DFT results

At the SevenNet-0 (machine-learned potential) level, trigonal VMo7N8 (vanadium molybdenum nitride) [P3m1] (remark: without LO-TO splitting) shows a highest zone-center phonon of 654 cm-1.
At the DFT-LDA level, trigonal ordered MoSe0.5Te1.5 [P3m1] (under uniaxial strain of +2% in the [11-20] direction) shows an energy relative to the unstrained cell of 3.844 meV/atom and a uniaxial stress, positive in tension of 2.536 GPa.
At the PET-MAD-S 1.6 (machine-learned potential) level, tetragonal PbGe4S5 [I4/mmm] shows a volume of 22.2 Å³/atom.
At the DFT-LDA level, trigonal TiMoS3Se [P3m1] (under uniaxial strain of -1% in the [11-20] direction) shows a density of states within about 0.2 eV of the Fermi level of 0.225 states/eV per atom, an energy relative to the unstrained cell of 0.804 meV/atom and a uniaxial stress, positive in tension of -1.332 GPa.
At the PET-OMat-S (machine-learned potential) level, CoFe7B4 [Cmm2] (remark: without LO-TO splitting) shows a highest zone-center phonon of 547 cm-1.
According to MACE-MPA-0+D3(BJ) (machine-learned potential), rhombohedral InAlO3 (indium aluminum oxide) [R32] has a shear modulus (Hill average) of 89.67 GPa, a Young's modulus (Hill average) of 233.1 GPa, an elastic constant C11 of 345.8 GPa, an elastic constant C12 of 163.9 GPa, an elastic constant C13 of 116.6 GPa and an elastic constant C33 of 283.3 GPa.
According to DFT (PBEsol), AuGaSe2 [P3m1] (remark: doubtful) has a mean Fermi velocity of 2.902 10⁵ m/s.
According to GW (G0W0 from PBE), trigonal B2AlP2As [P3m1] has a calculated smallest direct gap of 2.358 eV.
At the GW (G0W0 from PBEsol) level, ferroelectric LiNbO3 [R3c] shows a calculated band gap of 5.18 eV. In experiments on it, the optical gap is 3.81 eV (powder, direct allowed Tauc fit, UV-Visible Tauc plot).
According to LAK, orthorhombic AuAlSn2O6 (gold aluminum tin oxide) [Pmm2] (at a pressure of 5 GPa) (remark: doubtful) has a density of states within about 0.2 eV of the Fermi level of 0.080 states/eV per atom.
According to DFT (PBEsol), a 2D form of NiO (nickel oxide) has a density of states within about 0.4 eV of the Fermi level of 0.963 states/eV per atom, a spin polarisation near the Fermi level of -49.17 % and a largest spin moment on one atom of 0.844 μB.
According to r²SCAN+D3(BJ), trigonal Sn3S5Se [P3m1] (under uniaxial strain of +3% in the [0001] direction) has a volume of 24.1 Å³/atom.